{"formula": "clean Mo(110)", "case": "surface Mo atom (bonded to 10 Mo, and to C and O of the adsorbate; 0.1 Å above the adsorbate-free surface's top heavy atom) beside reacted CO2 (split into O (on Mo) and CO (on Mo)), adsorption density 0.89 nm⁻²", "xc": "PBEsol ΔSCF on r2SCAN+rVV10 geometries", "remark": "other products may be lower", "Mo 3d5/2 BE (vs. EF, one-point calibration to experiment) [eV]": 227.76, "ΔBE(Mo 3d5/2) vs. the substrate peak [eV]": -0.13}